Computed values

r²SCAN predicts that Sr2InN2 (Cmce) has a plasma frequency of 1.60 eV, an RMS Fermi velocity of 2.27 ×10⁵ m/s, an electrical resistivity times electron MFP of 49.8 ×10⁻¹⁶ Ω m², a minimum unscreened plasma frequency of 0.93 eV, a ħω_p (max) of 2.12 eV and a ρ_0λ along the best axis of 32.7 ×10⁻¹⁶ Ω m².
r²SCAN+rVV10 gives Ba4InO (Cmcm) a plasma frequency of 1.12 eV, an RMS Fermi velocity of 3.09 ×10⁵ m/s, an electrical resistivity times electron MFP of 132 ×10⁻¹⁶ Ω m², a minimum unscreened plasma frequency of 0.57 eV, a ħω_p (max) of 1.36 eV and a ρ_0λ along the best axis of 96.8 ×10⁻¹⁶ Ω m².
r²SCAN predicts that orthorhombic Mg2NbIr3 (Cmmm, no. 65) has a plasma frequency of 2.49 eV, an RMS Fermi velocity of 4.27 ×10⁵ m/s, an electrical resistivity times electron MFP of 39.4 ×10⁻¹⁶ Ω m², a minimum unscreened plasma frequency of 1.51 eV, a ħω_p (max) of 2.89 eV and a ρ_0λ along the best axis of 29.2 ×10⁻¹⁶ Ω m².
r²SCAN gives tetragonal Ca4Pd3Zn (I4/mcm, no. 140) a plasma frequency of 2.83 eV, an RMS Fermi velocity of 4.03 ×10⁵ m/s, an electrical resistivity times electron MFP of 26.8 ×10⁻¹⁶ Ω m², a minimum unscreened plasma frequency of 2.79 eV, a ħω_p (max) of 2.91 eV and a ρ_0λ along the best axis of 25.0 ×10⁻¹⁶ Ω m².
r²SCAN gives Zr6RhN (P-1) a plasma frequency of 2.62 eV, an RMS Fermi velocity of 2.79 ×10⁵ m/s, an electrical resistivity times electron MFP of 21.6 ×10⁻¹⁶ Ω m², a minimum unscreened plasma frequency of 2.20 eV, a ħω_p (max) of 3.09 eV and a ρ_0λ along the best axis of 16.2 ×10⁻¹⁶ Ω m².
r²SCAN predicts that tetragonal Sr2PdPt3Ga4 (P-4m2, no. 115) has a plasma frequency of 4.40 eV, an RMS Fermi velocity of 5.69 ×10⁵ m/s, an electrical resistivity times electron MFP of 15.3 ×10⁻¹⁶ Ω m², a minimum unscreened plasma frequency of 3.09 eV, a ħω_p (max) of 4.92 eV and a ρ_0λ along the best axis of 11.9 ×10⁻¹⁶ Ω m².
r²SCAN predicts that orthorhombic Ba2RhCu (Amm2, no. 38) has a plasma frequency of 1.79 eV, an RMS Fermi velocity of 4.03 ×10⁵ m/s, an electrical resistivity times electron MFP of 66.4 ×10⁻¹⁶ Ω m², a minimum unscreened plasma frequency of 1.23 eV, a ħω_p (max) of 2.52 eV and a ρ_0λ along the best axis of 37.9 ×10⁻¹⁶ Ω m².
r²SCAN gives NbPdAu (I4mm) a plasma frequency of 5.88 eV, an RMS Fermi velocity of 5.68 ×10⁵ m/s, an electrical resistivity times electron MFP of 8.49 ×10⁻¹⁶ Ω m², a minimum unscreened plasma frequency of 5.01 eV, a ħω_p (max) of 6.27 eV and a ρ_0λ along the best axis of 7.62 ×10⁻¹⁶ Ω m².